Calculated properties

Ga1 Ir1 Rh1 Ta1 in I-4m2, 193Ir Mössbauer parameters by DFT (r2SCAN) => isomeric shift of iridium referred to Ir metal 0.27 mm/s